{"compound": "CuTa₂O₆", "space_group": "P1̄, #2", "system": "Ti on the Ta site (Ti_{Ta}), 1 in 8", "method": "DFT (r2SCAN)", "remark": "not the ground state; doubtful: the cell may not be fully relaxed", "calculated max. energy gap near E_F [eV]": 1.371, "calculated E_LUMO − E_HOMO [eV]": 0.000, "measured": "undoped CuTa2O6 (phase not stated): band gap 2.4 eV"}
{"compound": "V₄TiNbGa₄", "space_group": "P4/m, #83", "method": "rSCAN", "remark": "doubtful: it includes the strain energy of another functional's geometry", "E_form [eV/atom]": -0.3}
{"compound": "(0001)-oriented Ta₂Co₃Au₂ surface", "space_group": "R3̄m, #166", "system": "6.6 Å film", "method": "DFT-PBEsol", "work function [eV]": 4.9}
{"compound": "Ir2RhNiAl4", "space_group": "P4mm", "system": "neutral Ir-on-Ni antisite, 32-atom cell", "method": "DFT (r2SCAN)", "electronic density of states near the Fermi level (within about 0.4 eV) [states/eV per atom]": 0.289}
{"compound": "Sn₂In₃AuS₈", "space_group": "R3m, #160", "system": "neutral vacancy on the In sublattice (V_{In}), 28-atom cell, from the pure elements", "method": "DFT-PBEsol", "formation energy E_f [eV]": 2.1}
{"compound": "CaY₂Au₃", "space_group": "P4/mmm, #123", "system": "Pt on the Au site (Pt_{Au}) (14-fold site), 1 in 12", "method": "DFT (LDA)", "electronic density of states near the Fermi level (within about 0.4 eV) [states/eV per atom]": 0.613}
{"compound": "α-cristobalite GeO₂", "system": "neutral vacancy on the Ge sublattice (V_{Ge}), 24-atom cell, O-rich", "method": "DFT-PBEsol", "formation energy E_f [eV]": 6.5}
{"compound": "Zn₆S₂TeSe₃", "space_group": "P1, #1", "method": "Stillinger-Weber (force field)", "bulk modulus B_0 [GPa]": 78}
{"compound": "(101̄0)-oriented VRu₃ surface", "space_group": "P6₃/mmc, #194", "system": "4.7 Å film", "method": "r2SCAN+SOC", "calculated VBM–CBM gap [eV]": 0.0}
{"compound": "stannite Cu2HgGeS4", "space_group": "I-42m", "system": "Co substituting for Hg, 1 in 4", "method": "DFT (r2SCAN)", "total spin moment per cell [μ_B]": 3, "largest local magnetic moment (spin contribution) [μ_B]": 2.369}
{"compound": "Co7Al11Ge", "space_group": "P1", "system": "close pair", "method": "DFT (r2SCAN)", "electronic density of states near the Fermi level (within about 0.4 eV) [states/eV per atom]": 0.468, "energy change ΔE on forming the pair from isolated defects [eV]": 0.418}
{"compound": "(112̄0)-oriented TaAs surface", "space_group": "P6₃/mmc, #194", "system": "10.0 Å film", "method": "SevenNet-l3i5 (machine-learned potential)", "surface energy γ [J m⁻²]": 1.5}
{"compound": "Co2Pt6Ni", "space_group": "Fmmm", "system": "(010) surface, 16.8 Å film", "method": "DFT (r2SCAN)", "surface energy γ [J m⁻²]": 1.7}
{"compound": "(100)-oriented Ir₂Co surface", "space_group": "C2/m, #12", "system": "4.7 Å film", "method": "PBEsol+SOC", "calculated VBM–CBM gap [eV]": 0.0}
{"compound": "TiMoAlC", "space_group": "P6₃mc, #186", "method": "PET-OMAD-S (machine-learned potential)", "remark": "without LO-TO splitting", "highest-frequency Γ mode without LO–TO splitting [cm⁻¹]": 681}
{"compound": "Ba2MgP2", "space_group": "Cmc21", "method": "hybrid DFT (HSE06)", "average volume per atom [Å³/atom]": 30}